DFT results

melt-quenched amorphous InGaZnO4 (quench rate 3 K/ps), O atom (bonded to 2 In and 1 Zn; 2.28 Å from the defect) at an O vacancy holding two H (charge +2; as one H on metal and a hydroxyl; the missing O was bonded to 2 In and 1 Ga; nearest metals Ga at 1.9 Å, In at 2.0 Å, In at 2.3 Å, Ga at 3.3 Å and Zn at 3.6 Å) by HSE06 on r2SCAN geometries (remark: such values missed their lab check; a learned potential made the glass) → quadrupole coupling C_Q of ¹⁷O 4.35 MHz